- orthorhombic TiZrGeSi3 (C222_1), neutral antisite Zr on the Si sublattice (Zr_Si) (14-fold site), 36-atom cell: DFT-r2SCAN largest shift of a host atom 0.238 Å
- monoclinic AuCs4HCl2 (P2/m), substitutional Se impurity at the Cl site (Se_Cl) (site 1 of 2), 1 in 8: DFT (LDA) net spin moment of the cell 1 μB
- delafossite silver aluminate (R-3m), (10-10)-oriented surface, 6.7 Å film: DFT-PBEsol surface energy 2.49 J/m2
- rhombohedral AlRh3Ca2 (R-3m), substitutional Zn impurity at the Al site (Zn_Al), 1 in 4: r²SCAN+SOC (remark: doubtful: it includes the strain energy of another functional's geometry) substitution energy 0.88 eV